{"formula": "B3F51Fe14", "sg": "R3, no. 146", "xc": "derived from the RPA on the spins' coupling (on r²SCAN+U's orbitals)", "magnitude of the RPA energy difference between FM and the most stable non-FM spin configuration [meV per magnetic atom]": 88}
{"formula": "spinel Fe2MnO4", "xc": "derived from the RPA on the spins' coupling (on r²SCAN+U's orbitals)", "magnitude of the RPA energy difference between FM and the most stable non-FM spin configuration [meV per magnetic atom]": 161}
{"formula": "Fe9Mn3O16", "sg": "P2, no. 3", "xc": "derived from the RPA on the spins' coupling (on r²SCAN+U's orbitals)", "magnitude of the RPA energy difference between FM and the most stable non-FM spin configuration [meV per magnetic atom]": 241}